First-principles data

| formula | space group | system | functional | remark | result |
|---|---|---|---|---|---|
| cubic potassium hexabromorhenate(IV) | - | +2.4% isotropic strain within the (001) plane | DFT-r2SCAN | not the ground state | largest spin moment on one atom 2.519 μB; energy relative to the unstrained cell 2.026 meV/atom; mean in-plane stress, positive in tension 0.415 GPa |
| Mg5ZnSe6 | Cmmm | - | DFT-r2SCAN | doubtful: it includes the strain energy of another functional's geometry | formation energy -1.30 eV per atom |
| Li2BaTa2O7 | I4/mmm | - | DFT-PBEsol | - | elastic Debye temperature 484.2 K |
| Sr3HfTi2O9 | P4/mmm | external pressure of 16 GPa | DFT-r2SCAN | - | mean electron effective mass 0.63 electron masses |
| IrCo2 | P-3m1 | at 10 GPa | DFT-PBEsol | not the ground state | change in volume -3.392 % |
| PtS2 (platinum(IV) sulfide) | - | 2D form, +4% in-plane biaxial strain | PBE+SOC | - | hole mass (harmonic mean over directions) 0.798 m_e |
| Ba2PSbO6 | Fm-3m | - | MACE-MPA-0 (machine-learned potential) | without LO-TO splitting | highest zone-center phonon frequency 648 cm⁻¹ |
| InNbO4 | I-4m2 | on the lattice of ScNbO4 | PBEsol0 | - | calculated band gap 3.94 eV |
| YAlO3 (yttrium orthoaluminate) | Imma | - | AM05 | doubtful: it includes the strain energy of another functional's geometry | energy relative to the R-3c structure -2.24 meV/atom |
| Y3V8MnGe10 | Cm | - | DFT-PBE | - | formation energy -0.41 eV per atom |
| Mg4HfSiO8 | C2/m | +2% uniaxial deformation along [010], cell otherwise fixed | SCAN | - | energy relative to the unstrained cell 3.054 meV/atom; uniaxial stress, positive in tension 5.045 GPa |
| WTiC2 | P3m1 | on the lattice of WSiC2 | DFT-PBEsol | - | density of states within about 0.2 eV of the Fermi level 0.645 states/eV per atom; mean Fermi velocity 3.258 10⁵ m/s |